compound; space group; case; theory; remark; result; experiment
Al5P3As2; R3m; -; PBEsol; -; formation energy from the elements -0.51 eV per atom; -
As2SeS2; -; ultrathin sheet, -2% biaxial strain in its plane; PBE; -; electron effective mass 1.15 mₑ; -
Ag2In3; C2/m, No. 12; -; PBEsol; -; mean density of states in a window of roughly ±0.2 eV centred on E_F 0.346 states/eV per atom; -
corundum vanadium(III) oxide; -; -; PBE; -; largest local magnetic moment (spin contribution) 0.823 μB; ordered moment = 1.2 μB (for V)
MnHg; Pm-3m, No. 221; on the lattice of MnPd; PBE; -; total magnetic moment per atom 1.65 μ_B/atom; -
Na2BiNbO6; R3; -; HSE06@PBE; -; computed energy band gap 2.73 eV; -
Sb8Te3Se9; Pm; -0.5% uniaxial strain along [010]; HSE06; -; computed min. direct gap 0.929 eV; -
ZrNCl; -; sheet; WC; -; ionization potential 6.30 eV; -
ordered Cd0.5Hg0.5Se; P-4m2, No. 115; -4.5% biaxial strain in the (001) plane, other dimensions held; Stillinger-Weber (force field); -; "E_strained − E_unstrained 44.83 meV per atom; average in-plane normal stress (+ tensile, − compressive) -6.198 GPa"; -
tetragonal zirconium dioxide; -; -; GW (G0W0@PBE); -; computed energy band gap 5.51 eV; band gap = 5.8 eV (tetragonal)
Sr2AgAuSb2; P-6m2, No. 187; on the lattice of Sr2AgAuBi2; PBE; -; "mean NN distance 3.091 Å; average of the 3 shortest interatomic distances from the Sb site 2.839 Å"; -
TaMo3S8; P-6m2; -0.5% biaxial strain in the (0001) plane; GFN1-xTB (tight binding); doubtful: it relaxed to a cell whose proportions differ from the given one's by over 8%; atomic volume 17.5 Å³/atom; -
NaLiI6O16; P-4; +1.6% biaxial strain in the (100) plane; PET-OMat-S (machine-learned potential); doubtful: the cells may differ in a second way, such as a distortion that only some of them made, so their differences needn't come from the stated change; atomic volume 16.7 Å³/atom; -
Os4GeSi3; R3; -; GW (G0W0@PBE); -; computed min. direct gap 0.844 eV; -
PbSn3S4; R-3m; -; PBE; without LO-TO splitting; highest optical phonon frequency at Γ 223 cm-1; -
Pt2NiCu9; P4/mmm, No. 123; +2.4% shear strain between [001] and [100]; PBEsol; -; computed energy band gap 0.00 eV; -